HISS gives interstitial O near the interface of amorphous HfO2 on amorphous InGaZnO4 (0.7 Å into the amorphous InGaZnO4 from interface 1, bonded to 1 In + 1 O at charge +1, bonded to 1 Ga + 1 In + 1 Zn at charge -2, Fermi level at the VBM of amorphous InGaZnO4, against O2 molecules) (remark: one site in one model; the defect moves or rebonds away from this site; its depth differs with its charge; not checked against measurements) a formation energy (charge -1) of 4.20 eV.

DFT (r2SCAN) predicts that an O atom (bonded to 3 Ga and 1 Zn; to 2 Ga and 1 Zn without the defect; 2.67 Å from the defect) at an O vacancy with one H 2.2 Å away (charge -1; as H on metal; the missing O was bonded to 2 Ga and 1 Zn; the metals nearest to the vacant site are Ga at 1.2 Å, Zn at 1.9 Å, Ga at 2.4 Å, Ga at 2.7 Å and Zn at 3.1 Å) in a-GaZnO (Ga:Zn = 2:1) (remark: not checked against measurements; a learned potential made the glass; metals trap two of the electrons; without the cell's charged background, about 0.2 eV higher per unit of positive charge; with the core hole its sign may differ) has an initial-state O 1s binding-energy shift (relative to its element's mean in the defect-free film) of 0.79 eV and an initial-state O 1s binding-energy shift (relative to the same atom without the defect) of 0.82 eV.